With ωB97M-V//ωB97X-D3(BJ), we obtain for the gas-phase dissociation MoMeCl⁺ → MoMe + Cl⁺ (remark: not checked against measurements) a ΔE_diss(0 K) of 9.11 eV.
Calculations on gaseous TeO(OH) (name: hydroxooxotellurium) with ωB97X-D3(BJ) yield a zero point energy (ZPE) of 0.420 eV.
With PBEsol, we obtain for Pca2₁ Hf0.5Zr0.5O2 with 6.25% Ga on cation sites, compensated by vacancies on 1.56% of O sites ((001) film, -1% biaxial strain, Hf15Zr15Ga2O63 SQS cell, homogeneous polarization switching via Pbcm with O crossing the cation planes) (remark: not checked against measurements) a ferroelectric switching barrier of 135.6 meV per formula unit, an E_reversed − E_initial (dopants fixed in place) of 7.4 meV per formula unit and a Ps along c (ΔP/2) of 69.7 μC/cm2.
With r2SCAN+rVV10, we obtain for a 5-atom Ag cluster on Ru(0001) (lowest heaped or upright form) (remark: the program warned about an electronic state) a min. d(Ag–Ag), intracluster of 2.76 Å, a closest contact with a surface Ru atom of 2.75 Å, a net Bader charge of the cluster of -0.02 e, a cluster-projected net spin moment, Hirshfeld scheme of 0.0 μB and a cluster–substrate binding energy excluding the relaxation of the detached cluster (positive = bound) of 8.98 eV.